Computed values

formula & system & functional & remark & result \\
\hline
clean rutile SnO$_2$(110) slab & ordered monolayer of the carboxylic acid C12H25NO2 (R-COOH → RCOO* + H*, R = 11-aminoundecyl, H* on a surface anion) & r²SCAN+rVV10 on rev-vdW-DF2 geometries & not checked against measurements; sensitive to the slab's thickness; a small difference, which magnifies errors & reaction energy ΔE$_r$ per molecule inserted into the monolayer (from 2.33 to 3.11 molecules/nm², negative if downhill) -2.7 eV \\
bare (001)-oriented monoclinic ZrO$_2$ surface & ordered monolayer of the phosphonic acid C8H19O3P (R-PO(OH)2 → RPO3H* + H*, R = octyl, H* on a surface anion) & optB88-vdW on rev-vdW-DF2 geometries & not checked against measurements; the surface may rebuild to a lower form; a small difference, which magnifies errors; at one density or more, protons moved, so the layer isn't quite the equation's product; at one density or more, includes a rearrangement of the surface & reaction energy ΔE$_r$ per molecule inserted into the monolayer (from 2.48 to 3.73 molecules/nm², negative if downhill) -3.8 eV \\
(0001) face of bare ruthenium & ordered monolayer of the thiol C6HF5S (R-SH → RS* + ½ H2, R = pentafluorophenyl) & BEEF-vdW on rev-vdW-DF2 geometries & not checked against measurements; a small difference, which magnifies errors; at one density or more, a ring has leant over, and binds through its carbons & reaction energy ΔE$_r$ per molecule inserted into the monolayer (from 2.65 to 3.17 molecules/nm², negative if downhill) -2.8 eV; reaction energy ΔE$_r$ per molecule inserted into the monolayer (from 3.17 to 3.97 molecules/nm², negative if downhill) -2.7 eV \\
(100) face of bare copper & ordered monolayer of the carboxylic acid C12H22O2 (R-COOH → RCOO* + ½ H2, R = undec-10-enyl) & BEEF-vdW on rev-vdW-DF2 geometries & not checked against measurements; a small difference, which magnifies errors & reaction energy ΔE$_r$ per molecule inserted into the monolayer (from 3.94 to 4.51 molecules/nm², negative if downhill) -2.6 eV; reaction energy ΔE$_r$ per molecule inserted into the monolayer (from 4.51 to 5.26 molecules/nm², negative if downhill) 0.4 eV \\
(111) face of bare rhodium & ordered monolayer of the alkyne C8H6 (R-C≡CH → RCC* + ½ H2, R = phenyl) & rev-vdW-DF2 & not checked against measurements; a small difference, which magnifies errors & reaction energy ΔE$_r$ per molecule inserted into the monolayer (from 3.22 to 4.02 molecules/nm², negative if downhill) -2.6 eV; reaction energy ΔE$_r$ per molecule inserted into the monolayer (from 4.02 to 4.60 molecules/nm², negative if downhill) -1.0 eV \\
bare tetragonal SrTiO3(001), TiO2-ended & ordered monolayer of the amine C18H39N (R-NH2 → RNH2*, R = octadecyl) & BEEF-vdW on rev-vdW-DF2 geometries & not checked against measurements; a small difference, which magnifies errors & reaction energy ΔE$_r$ per molecule inserted into the monolayer (from 3.30 to 4.95 molecules/nm², negative if downhill) -1.3 eV \\